Be15Hf6Ni8 (Fm-3m): calculated and measured properties

Lattice constant a. Calculations give 10.95 Å with PBE. Experiment gives 10.99 Å (G phase, Mg6Cu16Si7 type).